DFT results

| Formula | Space group | Theory | 4d-projected electron count per Nb site in the occupied bands | Occupied Nb 4d band centre relative to EF [eV] | 3d-projected electron count per Zn site in the occupied bands | Occupied Zn 3d band centre relative to EF [eV] |
|---|---|---|---|---|---|---|
| tetragonal NbZn | #123 | r²SCAN | 4.7 | -1.99 | 9.9 | -7.31 |